Li<sub>3</sub>SbO<sub>4</sub> (lithium orthoantimonate) in I4/mmm, no. 139; LDA (remark: doubtful: it includes the strain energy of another functional's geometry); formation energy -2.09 eV per atom
LaAuGe in P6<sub>3</sub>/mmc, no. 194; TM; density of states within about 0.2 eV of the Fermi level 0.564 states/eV per atom
Cd<sub>4</sub>SSe<sub>2</sub>Te in Amm2, no. 38, at 2 GPa; r²SCAN; calculated band gap 0.67 eV
RuPtAl<sub>2</sub> in Cmcm, no. 63; PBEsol+DMFT; largest lasting moment of a d shell in the paramagnet 0.069 μB; largest instantaneous moment of a d shell 1.355 μB; mass enhancement of the quasiparticles 1.079
PbBi<sub>2</sub>O<sub>6</sub> in P-31m, no. 162; WC; bulk modulus 78 GPa
TiRuRhB in F-43m, no. 216; WC (remark: doubtful: it includes the strain energy of another functional's geometry); formation energy -0.36 eV per atom
Cu<sub>4</sub>ZnCdAl<sub>2</sub>Te<sub>8</sub> in Amm2, no. 38, +0.5% equibiaxial strain in (001); PBEsol; density of states within about 0.4 eV of the Fermi level 0.460 states/eV per atom; energy relative to the unstrained cell 0.252 meV/atom; mean in-plane stress, positive in tension 0.207 GPa
Cs<sub>2</sub>NaFeClF<sub>5</sub> in I4mm, no. 107; PET-OMat-S+D3(BJ) (machine-learned potential); volume 19.3 Å³ per atom
La<sub>3</sub>CuZrS<sub>7</sub> in P6<sub>3</sub>, no. 173, +2.4% equibiaxial strain in (10-10); HISS; calculated band gap 3.20 eV
Hf<sub>5</sub>Al in P-62m, no. 189; PET-MAD-S 1.6 (machine-learned potential) (remark: without LO-TO splitting); highest zone-center phonon frequency 230 cm⁻¹
Pb<sub>3</sub>SnSe<sub>2</sub>Te<sub>2</sub> in P4mm, no. 99; SCAN; mean electron effective mass 0.32 electron masses
Ca<sub>4</sub>PtAg in C2/c, no. 15; PET-OMat-S (machine-learned potential); volume 30.6 Å³ per atom
Lu<sub>3</sub>PbC in Pm-3m, no. 221; OFR2; density of states within about 0.2 eV of the Fermi level 0.426 states/eV per atom
Sc<sub>6</sub>SnGeO<sub>4</sub> in C2/m, no. 12; r²SCAN; density 5.107 g/cm³; mean distance to the nearest neighbour 2.341 Å; lattice constant a 19.89 Å; lattice constant b 3.214 Å; lattice constant c 5.555 Å; β of the conventional cell 106.0 °
Al<sub>2</sub>TeSe in Ima2, no. 46; vdW-DF-cx; density of states within about 0.4 eV of the Fermi level 0.084 states/eV per atom
CdSnCl<sub>6</sub> in P312, no. 149; MACE-MPA-0 (machine-learned potential); formation energy -1.05 eV per atom
Te<sub>2</sub>Se in P-3m1, no. 164; r²SCAN (remark: doubtful); density of states within about 0.2 eV of the Fermi level 0.239 states/eV per atom
KAgO<sub>2</sub> in C2/c, no. 15; vdW-DF2; energy relative to the Pmmm structure 32.34 meV/atom
ZnN<sub>3</sub> in P2<sub>1</sub>/c, no. 14, using the HgN<sub>3</sub> cell parameters; r2SCAN+D3(BJ); mean distance to the nearest neighbour 1.406 Å; mean distance from the Zn site to its first shell of neighbours 2.094 Å
Ag3LaGa2O6 in C2/m, -2% uniaxial strain along [100]; HSE06; calculated band gap 2.27 eV
Cs2FeF6 in P-3m1, no spin; AM05 (remark: doubtful: it includes the strain energy of another functional's geometry); energy relative to the ferromagnetic start 676.2 meV per Fe atom
Sn<sub>7</sub>S<sub>6</sub>Se in R-3, no. 148; PBEsol; volume 24.0 Å³ per atom
Sr2Ca2Sn3GeN4 in Pm; r²SCAN (remark: doubtful: it includes the strain energy of another functional's geometry); formation energy -0.63 eV per atom
C6Br6 in P21/c, +1.5% biaxial strain in the (100) plane; HSE06+D3; calculated band gap 3.63 eV